Task: estimate the PBEsol result for YSc3InN5 (#8) (-1.5% (010) biaxial strain).
Answer: hole eff. mass (directional harmonic avg.) 0.569 m₀, elastic strain energy 7.668 meV per atom and mean biaxial stress (tension positive) -6.686 GPa

Task: estimate the vdW-DF-C09 result for Sr2ZrSnO6 (#83).
Answer: hole eff. mass (directional harmonic avg.) 1.138 m₀

Task: estimate the PBEsol result for La3Ti2N3O4 (I-4m2).
Answer: hole eff. mass (directional harmonic avg.) 0.572 m₀

Task: estimate the SCAN result for ordered ZnS0.5Se0.5 (#8).
Answer: hole eff. mass (directional harmonic avg.) 0.439 m₀

Q: What does LDA give for MgGeZnO3 (#156)?
A: The hole eff. mass (directional harmonic avg.) is 2.966 m₀.

Q: What does PBE give for HfSnS3Se (#156) (under uniaxial strain of -1.2% in the [1-100] direction)?
A: The hole eff. mass (directional harmonic avg.) is 0.322 m₀.

Task: estimate the PBE result for BaZnOSe (#6).
Answer: hole eff. mass (directional harmonic avg.) 0.633 m₀

Task: estimate the LDA result for In2TeO (#40) (remark: doubtful: the gap is so narrow that the bands may be inverted).
Answer: hole eff. mass (directional harmonic avg.) 0.153 m₀

Task: estimate the r2SCAN result for InGa5N6 (#156) (-1.5% (0001) biaxial strain).
Answer: hole eff. mass (directional harmonic avg.) 0.606 m₀, elastic strain energy 7.147 meV per atom and mean biaxial stress (tension positive) -6.224 GPa

Task: estimate the r2SCAN result for a sheet of Hf3ZrSe8 (+6% uniaxial strain along a shortest lattice vector).
Answer: hole eff. mass (directional harmonic avg.) 0.200 m₀

Q: What does PBEsol give for orthorhombic MgSiN2 (+1% (010) biaxial strain)?
A: The hole eff. mass (directional harmonic avg.) is 1.422 m₀, the elastic strain energy is 1.844 meV per atom and the mean biaxial stress (tension positive) is 2.795 GPa.

Q: What does PBE give for In2GaAlN4 (Pm)?
A: The hole eff. mass (directional harmonic avg.) is 0.262 m₀.

Q: What does r2SCAN give for KBiHf2O6 (#123) (remark: doubtful)?
A: The hole eff. mass (directional harmonic avg.) is 1.701 m₀.

Task: estimate the GLLB-SC result for TaSbO5 (#6) (+1.6% (100) biaxial strain).
Answer: hole eff. mass (directional harmonic avg.) 2.382 m₀

Q: What does PBEsol give for MgGeAs2 (#33)?
A: The hole eff. mass (directional harmonic avg.) is 0.172 m₀.

Task: estimate the BLYP result for Li2AgBr3 (#12) (remark: doubtful).
Answer: hole eff. mass (directional harmonic avg.) 1.043 m₀